First-principles data

crystal; case; theory; result
L11 CuPt; at a pressure of 12 GPa; WC; calculated VBM–CBM gap 0.00 eV
In2Te3 (indium telluride); 2D sheet, using the Sb2Te3 cell parameters; HSE06+D3(BJ); ionization potential (IP) 5.31 eV